DFT results

## CHCCHC adsorbed on the Ni(111) surface
rev-vdW-DF2 results
net Bader charge on the adsorbate: -0.92 e
work function change on adsorption (one adsorbate per 0.85 nm²): -0.57 eV
highest harmonic wavenumber of the adsorbate: 3033 cm-1

## CH$_3$CH$_2$CHC adsorbed on the Co(0001) surface
rev-vdW-DF2 results
net Bader charge on the adsorbate: -0.52 e
work function change on adsorption (one adsorbate per 0.85 nm²): -0.61 eV
highest harmonic wavenumber of the adsorbate: 3013 cm-1

## HF(ads) on bare α-phase MoO$_3$(010), undissociated, 0.77 molecules/nm²
r2SCAN+rVV10 results
net Bader charge on the adsorbate: -0.01 e
vacuum level shift on adsorption: -0.03 eV

## cyclo[CH$_2$CH$_2$CH$_2$CHCH$_2$CH$_2$CHCH]/IrSi(011), Si-terminated (axes b < a < c)
rev-vdW-DF2 results
net Bader charge on the adsorbate: -1.24 e
work function change on adsorption (one adsorbate per 1.57 nm²): -0.43 eV
highest harmonic wavenumber of the adsorbate: 2957 cm-1

## CO/β-Si$_3$N$_4$(0001) (clean surface), undissociated, 0.67 molecules/nm²
r2SCAN+rVV10 results
remark: the surface is metastable, as it has a lower form
net Bader charge on the adsorbate: -0.44 e
vacuum level shift on adsorption: -0.07 eV

## HfCp(NMe2)3 adsorbed on α-cristobalite SiO2(101) with 4.9 Si-CH3 per nm², undissociated, 0.61 molecules/nm²
r2SCAN+rVV10 results
net Bader charge on the adsorbate: 0.02 e
vacuum level shift on adsorption: -0.01 eV

## NHMe2/Pd(111) (bare surface), undissociated, 0.95 molecules/nm²
r2SCAN+rVV10 results
net Bader charge on the adsorbate: 0.19 e
work function change on adsorption: -1.10 eV

## Rh(CH$_2$CHCH$_2$)$_3$ on O-precovered Rh(111) (5.1 O/nm²), slab area 1.57 × 10⁻¹⁴ cm² per cell
rev-vdW-DF2 results
net Bader charge on the adsorbate: 0.45 e
work function change on adsorption: -1.96 eV
highest harmonic wavenumber of the adsorbate: 3128 cm-1

## CH$_2$C(O)O on O-precovered Ir(111) (9.7 O/nm²), slab area 1.03 × 10⁻¹⁴ cm² per cell
rev-vdW-DF2 results
remark: the layer rearranges into a higher form than its reference, and a lower one may exist; the search may have missed a lower arrangement of the layer
net Bader charge on the adsorbate: -0.60 e
work function change on adsorption: -0.16 eV
highest harmonic wavenumber of the adsorbate: 3101 cm-1

## NO on fluorinated monoclinic HfO$_2$(001) with F_br at 7.6 nm⁻², undissociated, 0.95 molecules/nm²
r2SCAN+rVV10 results
remark: one of several forms of this termination; the surface is metastable, as it has a lower form
net Bader charge on the adsorbate: 0.01 e
vacuum level shift on adsorption: -0.27 eV
magnitude of the adsorbate's Hirshfeld spin moment: 0.91 μB

## RuCp2 adsorbed on bare β-Ga2O3(010), undissociated, 0.73 molecules/nm²
r2SCAN+rVV10 results
remark: the surface is metastable, as it has a lower form
net Bader charge on the adsorbate: 0.28 e
vacuum level shift on adsorption: -1.39 eV

## c-CCCH$_2$CH$_2$CCCH$_2$CH/Ru(0001)
rev-vdW-DF2 results
net Bader charge on the adsorbate: -1.04 e
work function change on adsorption (one adsorbate per 1.02 nm²): -0.92 eV
highest harmonic wavenumber of the adsorbate: 3013 cm-1

## SiH$_3$/ScSi(010) (Sc/Si-terminated, axis convention c < a < b)
rev-vdW-DF2 results
net Bader charge on the adsorbate: -0.69 e
work function change on adsorption (one adsorbate per 1.16 nm²): 0.68 eV
highest harmonic wavenumber of the adsorbate: 2032 cm-1

## Mo(HBr)N adsorbed on Mo/N-terminated β-Mo2N(001)
rev-vdW-DF2 results
net Bader charge on the adsorbate: -0.50 e
work function change on adsorption (one adsorbate per 1.08 nm²): -0.50 eV
highest harmonic wavenumber of the adsorbate: 2045 cm-1

## NH adsorbed on Si-terminated PtSi(011) (axes b < a < c)
rev-vdW-DF2 results
remark: the surface itself rearranges
net Bader charge on the adsorbate: -1.42 e
work function change on adsorption (one adsorbate per 1.58 nm²): -0.29 eV
highest harmonic wavenumber of the adsorbate: 3463 cm-1

## atomic B on the mixed Al/Ir-terminated IrAl(110) surface
rev-vdW-DF2 results
net Bader charge on the adsorbate: 0.12 e
work function change on adsorption (one adsorbate per 1.02 nm²): -0.05 eV
highest harmonic wavenumber of the adsorbate: 641 cm-1

## Ti(CH3)2Cp adsorbed on Si/Ti-terminated C54-TiSi2(131) (axes a < b < c)
rev-vdW-DF2 results
net Bader charge on the adsorbate: -0.47 e
work function change on adsorption (one adsorbate per 1.11 nm²): -0.72 eV
highest harmonic wavenumber of the adsorbate: 3146 cm-1

## SiH$_2$CH$_3$ on Si-terminated tetragonal MoSi$_2$(112) in the presence of preadsorbed fluorine (14.5 × 10¹⁴ atoms/cm²), slab area 1.24 × 10⁻¹⁴ cm² per cell
rev-vdW-DF2 results
remark: the surface itself rearranges; the layer has a lower arrangement that the search missed; may include a further rebuilding of the surface
net Bader charge on the adsorbate: 0.39 e
work function change on adsorption: -0.58 eV
highest harmonic wavenumber of the adsorbate: 3081 cm-1

## Al(OiPr)3 adsorbed on hydroxylated α-Al2O3(0001), with 15.3 bridging OH per nm², coverage 0.73 per nm², intact
r2SCAN+rVV10 results
net Bader charge on the adsorbate: 0.05 e
vacuum level shift on adsorption: 0.14 eV

## CH$_3$C(CH$_3$)OH adsorbed on the W(110) surface
rev-vdW-DF2 results
net Bader charge on the adsorbate: -0.46 e
work function change on adsorption (one adsorbate per 1.14 nm²): -0.72 eV
highest harmonic wavenumber of the adsorbate: 3567 cm-1

## Hf(OiPr)4 adsorbed on TiN(111), with a full layer of O in the places of the next N, and H on one O in three, coverage 0.62 per nm², intact
r2SCAN+rVV10 results
remark: an idealized termination
net Bader charge on the adsorbate: 0.13 e
work function change on adsorption: -0.31 eV

## O$_3$ on an initially clean TiO$_2$(101) surface, anatase polymorph, undissociated, 0.86 molecules/nm²
r2SCAN+rVV10 results
net Bader charge on the adsorbate: -0.01 e
vacuum level shift on adsorption: -0.13 eV

## SiH$_2$OH adsorbed on the Mo(111) surface
rev-vdW-DF2 results
net Bader charge on the adsorbate: -0.72 e
work function change on adsorption (one adsorbate per 1.2 nm²): -0.11 eV
highest harmonic wavenumber of the adsorbate: 3590 cm-1

## cyclo[CCCCHCH]* on Al-terminated RuAl(100)
rev-vdW-DF2 results
net Bader charge on the adsorbate: -2.77 e
work function change on adsorption (one adsorbate per 1.07 nm²): 0.72 eV
highest harmonic wavenumber of the adsorbate: 3074 cm-1